With DFT (LDA), we obtain for a (11-20)-oriented rhombohedral AlInO<sub>3</sub> surface (space group R3c, no. 161) (5.2 Å slab) an EA of 5.37 eV.

Calculations on a (11-20)-oriented trigonal Si<sub>2</sub>CGe surface (space group P3m1, no. 156) (3.5 Å slab) with DFT (PBE) yield an EA of 4.36 eV.